Simulation summary

compound & space group & case & theory & one-dimensional root mean square displacement of hydrogen atoms at 298 K (PBEsol) [Å] \\
\hline
tantalum nickel hydride Ta$_{2}$NiH & No. 140 & element: H & PBEsol, harmonic & 0.126 \\